Computed values

r2SCAN predicts that a neutral missing phosphorus atom ($\mathrm{V_{P}}$) in α-P$_3$N$_5$ in C2/c, no. 15 (Wyckoff site 8f, x = 0.13, y = 0.2, z = 0.06, P-rich chemical potential) has a unrelaxed formation energy of 12.82 eV and a change of net moment of 1 μB.